When an ordered monolayer of the amine C8H19N (R-NH2 → RNH2*, R = octyl) on bare Cu(111) surface (molecular coverage 3.64 nm⁻², 1 per periodic cell) is calculated with rev-vdW-DF2 (remark: not checked against measurements), the ΔE_rxn per molecule (vs uncoated surface + gas, negative if favourable) is -1.22 eV, the reaction energy per unit area relative to the uncoated surface and gas-phase molecules (negative = favorable) is -4.4 eV/nm² and the φ (uncoated substrate) is 5.07 eV.

When an adsorbed Cu cluster of 2 atoms on alpha-cristobalite SiO2 (101) having 4.9 Si-H sites per nm² (lowest-lying isomer found, unreacted with the support) is calculated with PBEsol (remark: the same calculation in r2SCAN+rVV10 missed its lab check), the average adatom–adatom binding energy per atom of the cluster, isolated-adatom reference (positive = attractive) is 1.56 eV, the dissociation energy for loss of one atom as an isolated adatom is 3.11 eV, the energy per metal atom referenced to the bulk phase of the metal is 2.30 eV and the Eb/n relative to isolated gas-phase atoms (positive = bound) is 1.77 eV.

We ran PBE0-D3(BJ)//ωB97X-D3(BJ) on electron ionization of gaseous Ru(CO)2 with neutral loss of Ru(CO) to leave CO⁺ and 2 free electrons (remark: not checked against measurements) and found that its reaction threshold energy from thermochemistry at 0 K is 15.83 eV.

When the etch step *Zr + *OH + HBr(g) → *Zr-Br + H2O(g) (HBr turning OH into H2O) on hydroxylated monoclinic ZrO2(-111), with 2.3 terminal OH, 2.3 bridging OH and 2.3 H2O per nm² (1.33 nm² slab model) is calculated with HSE06-D3(BJ)//r2SCAN+rVV10 (remark: not checked against measurements), the ΔE_rxn with reactants and products at infinite separation is -0.73 eV, the energy change on forming the adsorbed products from the separated reactants is -1.82 eV and the desorption energy of the gas-phase product is 1.09 eV.

When RuCp2 adsorbed on Si(100)-(2×1), with one F on each dimer atom (0.85 intact molecules per nm²) is calculated with rev-vdW-DF2//r2SCAN+rVV10 (remark: not checked against measurements; the gap nearly closes, so it's sensitive to the cell and method), the adsorbate binding energy Eb (more negative = stronger binding) is -0.35 eV.

We ran HSE06 on C on N's site next to a vacancy of N in wurtzite AlN in P63mc (charge +3, spin 1/2, about Cs symmetry, nucleus: Al with 3 N at 1.87 to 1.88 Å and 1 C at 2.08 Å, 2.08 Å from the atom with the most spin, mean of 2 alike) (remark: the isotropic part lacks core polarization) and found that its isotropic ²⁷Al HFCC is 16.2 MHz and its axial hyperfine coupling constant b of ²⁷Al with A∥ = a + 2b is 11.9 MHz.

We ran PW6B95-D3(BJ)//ωB97X-D3(BJ) on the gas-phase ligand exchange IrF6 + SiCl4 → IrClF5 + SiCl3F (remark: not checked against measurements; strong spin-orbit coupling is left out) and found that its transition-state enthalpy at 298 K (relative to the separated reactants, quartet path, step 1 of 2) is 87.5 kJ/mol.

When the reaction CH3CH(CH)OH* → CH3C(CH)OH* + H* on Rh(111) is calculated with RPBE//rev-vdW-DF2 (remark: not checked against measurements), the reaction energy E_rxn, non-interacting separate adsorbates is -0.15 eV.

When the reaction [C4H9S]* + MoCl5 → Cl* + [C4H9S]MoCl4 at a full inhibitor layer of butanethiol (bound by BuSH → C4H9S* + H*; 0.8 per nm²) on HfO2 (amorphous, bare surface) (slab cell with a surface area of 1.19 nm²) is calculated with HSE06-D3(BJ)//r2SCAN+rVV10 (remark: not checked against measurements; one patch of a glass that a learned potential made), the TS energy relative to separated reactants is -1.63 eV, the activation energy Ea referenced to the adsorbed state is 1.31 eV, the reaction energy before product desorption, relative to the separated reactants is -2.27 eV and the reaction energy between isolated reactants and isolated products is -0.76 eV.

We ran PBE0-D3(BJ)/SMD//B3LYP-D4 on the aqueous cleavage of the Si-N bond of Si(OSiH3)3-NHSiH3 (a cluster model of silicon oxynitride) by water (3 further explicit waters, in pure water, an alternative to the lowest path found, associative path) (remark: this method missed its lab check; ωB97M-V's Si-N barriers are far below those from measured etch rates) and found that its ΔG‡ at 25 °C (maximum rise in G from the reactants or any prior minimum) is 80.9 kJ mol⁻¹.

When the gas-phase ion-pair formation e⁻ + RuHCl2 → RuHCl⁺ + Cl⁻ + e⁻ is calculated with CCSD(T)//ωB97X-D3(BJ) (remark: not checked against measurements), the reaction threshold energy from thermochemistry at 0 K is 8.79 eV.

When the etch reaction 1/2 Cu2O(s) + HCOOH(g) → Cu(HCOO)(g) + 0.5 H2O(g) of bulk Cu2O in Pn-3m is calculated with RPBE//r2SCAN+rVV10 (remark: only r2SCAN+rVV10 has a lab check's verdict), the ΔE_overall per atom removed is 1.69 eV.

When thermal ALD of Ir on Ir(111) from Ir(CH2CHCHCH2)Cp, then HI, then H2 (doses: 10 Pa for 2 s then 100 Pa for 10 s then 100 Pa for 10 s, with 5 s purges) is calculated with a mean-field microkinetic model on rev-vdW-DF2 (worse than guessing on published processes) (remark: this model missed its lab check; the model has no sink for the precursor's carbon, so any that stays limits growth; no growth of Ir, with solid C favoured; that may be false, as this functional puts deposition too far uphill), the net Ir loading per cycle at T = 200 °C is 0.00 atoms/nm².

We ran RPBE//rev-vdW-DF2 on the CH2CHCH adsorbate on the Si termination of hexagonal MoSi2(10-11) (remark: the same calculation in rev-vdW-DF2 missed its lab check) and found that its formation energy with CH4(g) and H2(g) as reference states is 3.54 eV.

When the exchange of a host Mo atom with a neighboring Mo vacancy in pentamolybdenum trisilicide (Mo5Si3) in I4/mcm (migration between symmetry-equivalent Mo sites at Wyckoff position 16k, jump length 2.86 Å, vector (0, 0.15, -0.5) in lattice coordinates) is calculated with r2SCAN (remark: not checked against measurements), the migration barrier is 2.92 eV.

We ran scalar-relativistic r2SCAN on the oxygen–yttrium neutral-atom pair in isolation (positive sign corresponds to δ+ on Y, lowest electronic state obtained) and found that its electric dipole moment μ(r = 1 Å) is -3.68 D, its electric dipole moment μ(r = 1.1 Å) is -2.86 D, its electric dipole moment μ(r = 1.2 Å) is -1.81 D, its electric dipole moment μ(r = 1.3 Å) is -0.63 D, its electric dipole moment μ(r = 1.4 Å) is 0.56 D and its electric dipole moment μ(r = 1.5 Å) is 1.68 D.